Simulation summary

BiO4V (space group P-4m2) / PET-OMAD-S (machine-learned potential) / lowest optical phonon frequency at Γ (imaginary shown as negative): -260.1 cm⁻¹
Co2FeNi (space group Cmmm) / PBE / density of electronic states g(E) within roughly 0.2 eV on either side of the Fermi level: 0.947 states/eV per atom / ⟨v_F⟩: 2.863 10⁵ m/s / DOS spin polarization near E_F: -68.11 % / maximum spin magnetic moment on a single atom: 2.561 Bohr magnetons
O4ScTa (space group P-4m2) / LDA / volume: 10 Å^3/atom
AgCo2Ni (space group I4/mmm) / LDA (VWN) / density of electronic states g(E) within roughly 0.2 eV on either side of the Fermi level: 1.338 states/eV per atom / ⟨v_F⟩: 2.501 10⁵ m/s / DOS spin polarization near E_F: -77.00 % / maximum spin magnetic moment on a single atom: 1.683 Bohr magnetons